a-InGaZnO4 model prepared by cooling at 270 K/ps, O atom (bonded to 2 Ga and 2 Zn; 3.07 Å from the defect) at an O vacancy holding two H (charge 0; as two H on metals; the missing O was bonded to 3 Zn; nearest metals Zn at 1.6 Å, Zn at 2.1 Å, Zn at 2.3 Å, Zn at 3.1 Å and In at 3.7 Å); r2SCAN meta-GGA (remark: such values missed their lab check; a learned potential made the glass); quadrupole coupling C_Q of ¹⁷O 3.59 MHz; field-gradient asymmetry η 0.64
MoCp adsorbed on Mo/Si-terminated tetragonal MoSi2(110); rev-vdW-DF2; net Bader charge on the adsorbate 0.17 e; work function change on adsorption (one adsorbate per 1.25 nm²) -0.34 eV; highest harmonic wavenumber of the adsorbate 3162 cm-1
H3PO4-assisted B-O hydrolysis step in aqueous etching of B2O3 (modeled by the B(OH)2-OB(OH)2 cluster), 3 further explicit waters, etchant at 1 mol/L, associative path; PBE0-D3(BJ)/SMD//B3LYP-D4 (remark: this method missed its lab check); Gibbs energy of the reactant complex relative to the separated reactants (25 °C) 13.3 kJ/mol; Gibbs energy of the first transition state relative to the separated reactants (B-O forms, 25 °C) 44.2 kJ/mol; Gibbs energy of the intermediate relative to the separated reactants (adduct, 25 °C) 31.6 kJ/mol; Gibbs energy of the second transition state relative to the separated reactants (B-O breaks and 2 H transfers, 25 °C) 35.1 kJ/mol; Gibbs energy of the product complex relative to the separated reactants (25 °C) 6.8 kJ/mol
TiI4 + Si2Cl6 → Ti(SiCl3)I3 + SiCl3I (silylation, gas phase); ωB97X-D3(BJ); reaction entropy at 298 K and 1 bar 14.0 J/(mol K); zero-point contribution to the reaction enthalpy -0.7 kJ/mol
H at an interstitial site in amorphous In-Ga oxide (In:Ga = 2:1 at. ratio), 180-atom sample no. 3; HISS (remark: a learned potential made the glass; the activation energy is too high, to judge by measurements); long-range migration barrier from the deepest site (charge +1) 1.54 eV
bare monoclinic ZrO2(-111), surface Zr atom (bonded to 5 O, and to F of the adsorbate; 1.4 Å below the adsorbate-free surface's top heavy atom) beside reacted XeF2 (split into Xe (on Zr) and 2 × F (on Zr)), coverage 0.75 per nm²; HSE06 ΔSCF on r2SCAN+rVV10 geometries (remark: its lab check passed, but had no case like this; other products may be lower; less sure for a transition metal in a compound); core-level Zr 3d5/2 binding-energy shift (relative to the substrate's own line) 0.13 eV
Rh2Si [Pnma], (101) slab, outer planes as cut: Rh/Rh/Si/Rh at depths of 0.0/0.2/0.5/0.8 Å, axes: 5.5 × 3.9 × 7.4 Å; RPBE//rev-vdW-DF2 (remark: not checked against measurements); work function 4.53 eV
gaseous WClBr3⁻, quartet, anion of: tribromochlorotungsten; ωB97X-D3(BJ); zero-point energy 0.084 eV; lowest harmonic wavenumber 18 cm-1; highest harmonic wavenumber 346 cm-1